Computed values

Task: estimate the PBEsol on HSE06 geometries result for a sodium dopant on an indium site (NaIn) in c-In$_2$O$_3$ (charge -1, spin 1/2, on the In site with 6 O at a mean 2.18 Å, about C1 symmetry, nucleus: In with 6 O at 2.08 to 2.40 Å, 2.4 Å from the atom with the most spin) (remark: this charge is never the stable one).
Answer: e²Qq/h of ¹¹⁵In 108 MHz and spin-up minus spin-down electron count in the atom's Voronoi cell -0.002 electrons

Q: What does r²SCAN on HSE06 geometries give for the nitrogen–aluminum complex (NO–AlZn) in GaInO$_4$Zn (P2/m, monoclinic) (Ga and Zn ordered in rows, charge +1, spin 1/2, on the O site with 2 Ga and 2 Zn at a mean 2.03 Å, about Cs symmetry, nucleus: In with 6 O at 2.15 to 2.23 Å, 3.19 Å from the atom with the most spin)?
A: The e²Qq/h of ¹¹⁵In is 124 MHz and the spin-up minus spin-down electron count in the atom's Voronoi cell is -0.002 electrons.